DFT results

compound, case, functional, remark, overall reaction energy per removed atom [eV]
α-AlF₃(011̄2) with one extra AlF₃ formula unit, "reaction Al* + 3 F* + 3 SiCl4(g) → AlCl3(g) + 3 SiFCl3(g) at the added Al atom (originally bonded to 5 F), periodic surface cell, 1.92 nm² in area", HSE06-D3(BJ)//r2SCAN+rVV10, r2SCAN+rVV10 missed its lab check on which materials etch, 2.35
5-coordinated surface site of ScF₃ (100), "reaction Sc* + 3 F* + Al(CH3)3(g) → Sc vacancy + ScF2(CH3)(g) + AlF(CH3)2(g) at a top Sc atom (originally bonded to 5 F), periodic surface cell, 1.62 nm² in area", ωB97M-V//r2SCAN+rVV10, r2SCAN+rVV10 missed its lab check on which materials etch; the vacancy's form may be peculiar to r2SCAN+rVV10, 5.90
"fluorinated beta-Ga₂O₃(010), 11.6 F/nm²", "reaction Ga* + 3 F* + CH3SH(g) → Ga vacancy + GaF2(SCH3)(g) + HF(g) at a top Ga atom (originally bonded to 3 F and 2 O), periodic surface cell, 1.37 nm² in area", ωB97M-V//r2SCAN+rVV10, "r2SCAN+rVV10 missed its lab check on which materials etch; the surface is metastable, as it has a lower form", 4.62
(011̄2) InF₃, "reaction In* + 3 F* + 3 HI(g) → In vacancy + InI3(g) + 3 HF(g) at a top In atom (originally bonded to 6 F), periodic surface cell, 1.17 nm² in area", rev-vdW-DF2//r2SCAN+rVV10, r2SCAN+rVV10 missed its lab check on which materials etch, 1.53